DFT results

| formula | case | functional | remark | result |
|---|---|---|---|---|
| Si(100)-(2×1), with one H on each dimer atom | C atom (in C10H24MoN3; bonded to 3 H and C; one of 6 alike) of the adsorbed product of the step Si-H* + Mo(NtBu)2(NMe2)2 → Si-Mo(NtBu)2(NMe2)* + HNMe2, coverage 0.85 per nm² | r2SCAN ΔSCF on r2SCAN+rVV10 geometries | not checked against measurements; the product may have lower forms | core-level C 1s binding-energy shift (relative to C bonded to 3 H and C in gaseous Mo(NtBu)2(NMe2)2) -0.33 eV; initial-state part of the C 1s shift (relative to C bonded to 3 H and C in gaseous Mo(NtBu)2(NMe2)2) 0.77 eV; final-state (screening) part of the C 1s shift (relative to C bonded to 3 H and C in gaseous Mo(NtBu)2(NMe2)2) -1.10 eV |
| (0001) face of beta-Si$_{3}$N$_{4}$ bearing 6.0 NH$_{2}$ and 6.0 NH species per square nanometre | C atom (in C6H18HfN3; bonded to 3 H and N; one of 2 alike) of the adsorbed product of the step N-Hf(NEtMe)3* + NH3 → N-Hf(NH2)(NEtMe)2* + HNEtMe (earlier: Hf(NEtMe)4 binds at N-H and loses NEtMe as HNEtMe), 0.67 nm⁻² coverage | HSE06 ΔSCF on r2SCAN+rVV10 geometries | not checked against measurements; the product may have lower forms | C 1s BE shift with respect to C attached to 3 H and one N in gas-phase tetrakis(ethylmethylamino)hafnium -1.57 eV |